Calculated properties

Formula, Case, Method, Remark, Transition-state energy (relative to the separated reactants) [eV]
hydroxylated monoclinic HfO2(-111) surface with 2.3 terminal and 2.3 bridging OH groups per nm², "reaction MoCl5 → MoCl4* + Cl*, cell footprint 1.31 nm²", rev-vdW-DF2//r2SCAN+rVV10, r2SCAN+rVV10 missed its lab check on barriers; a higher saddle may lie on the way; an unconfirmed saddle; other bonds change too; the saddle covers only part of the step; the saddle may be that of another motion, -2.47